In3Ga2As5 (Cm), (010) surface, 8.5 Å film; PBE; surface formation energy: 0.45 J m⁻²
thortveitite (Sc2Si2O7) (C2/m), (110) surface, 15.2 Å film; PBE (remark: doubtful: it includes the strain energy of another functional's geometry); surface formation energy: 0.78 J m⁻²
(100)-oriented ordered W₀.₅Mo₀.₅Si₂ surface (C2/m), 11.7 Å film; PET-MAD-S 1.6 (machine-learned potential); surface formation energy: 2.14 J m⁻²
ScAlO₃ (scandium orthoaluminate) (R3c), (11-20) face, 10.1 Å film; PBEsol; surface formation energy: 1.61 J m⁻²
tantalum rhenium silicide (TaReSi₄) (C2/m), (110) face, 9.0 Å film; PBEsol (remark: doubtful: it includes the strain energy of another functional's geometry); surface formation energy: 2.12 J m⁻²
anhydrite II (anhydrous calcium sulfate), (100) face, 3.5 Å film; LAK (remark: doubtful: it includes the strain energy of another functional's geometry); surface formation energy: 0.50 J m⁻²
(11-20)-oriented BInP₂ surface (R3m), 7.4 Å film; LDA (remark: doubtful: it includes the strain energy of another functional's geometry); surface formation energy: 0.39 J m⁻²
(10-10)-oriented C14 Os₂Y surface, 4.5 Å film; PBEsol; surface formation energy: 2.35 J m⁻²
SrFe2As2 (I4/mmm), (101) surface, 11.1 Å film; PBEsol (remark: doubtful); surface formation energy: 1.48 J m⁻²
titanium mercury lead carbide (Ti₄HgPbC₂) (P-6m2), (11-20) face, 6.3 Å film; PET-OMAD-S (machine-learned potential); surface formation energy: 2.08 J m⁻²
AuCuSn8 (C222), (010) surface, 11.6 Å film; PBEsol; surface formation energy: 0.43 J m⁻²
Fe5Ni (R-3m), (11-20) surface, 5.8 Å film; PBE; surface formation energy: 1.40 J m⁻²